First-principles data

Formula; System; Theory; Remark; Result
4H-silicon carbide; substitutional boron impurity at the carbon site, energetically preferred configuration in each charge state; HSE; "a charge isn't stable at this strain; not checked against measurements"; ΔE_form (+2% biaxial strain, (001) plane, q = +1, E_F at VBM) -25 meV
α-quartz silica; substitutional zinc impurity at the silicon site, energetically preferred configuration in each charge state; HSE; "the supercell may bias an open shell's anisotropy; it may have changed its form; not checked against measurements"; ΔE_form (+2% biaxial strain, (001) plane, q = -1, E_F at VBM) -187 meV